[r²SCAN on r²SCAN+rVV10 geometries] clean TiN(100), surface Ti atom (bonded to 5 N, and to C of the adsorbate; 0.1 Å above the adsorbate-free surface's top heavy atom; one of 2 alike) beside the adsorbed product of the step ZnEt* → Zn* + Et* (earlier: ZnEt2 dissociates at its bond to Et), coverage 0.86 × 10¹⁴ cm⁻² (remark: the product may have lower forms): Bader charge of Ti (ground state) = 1.93 e, Bader charge of Ti (with the core hole, counting its charge) = 1.55 e
[r²SCAN] NbC (Fm-3m, no. 225), Tiᵢ migration: Bader charge of Ti (at the transition state) = 1.18 e, magnetic moment of Ti (at the transition state) = 0 μB, relaxation volume (at the transition state) = 21.5 Å³, shortest Ti-C distance (at the transition state) = 1.93 Å, shortest Ti-Nb distance (at the transition state) = 2.12 Å
[r²SCAN] RhAl (Pm-3m, no. 221), Ti_Al: Bader charge of Ti = 1.53 e, magnetic moment of Ti = 0 μB, relaxation volume = 3.4 Å³, shortest Ti-Rh distance = 2.59 Å, shortest Ti-Al distance = 2.99 Å
[r²SCAN on r²SCAN+rVV10 geometries] surface-hydroxylated anatase TiO₂(001) (4.7 OH_t/nm²), surface Ti atom (bonded to 5 O, and to O of the adsorbate; 1.6 Å below the adsorbate-free surface's top heavy atom) beside intact adsorbed O3, coverage 0.78 × 10¹⁴ cm⁻² (remark: the real surface's full reconstruction is left out): Bader charge of Ti (ground state) = 2.31 e, Bader charge of Ti (with the core hole, counting its charge) = 2.11 e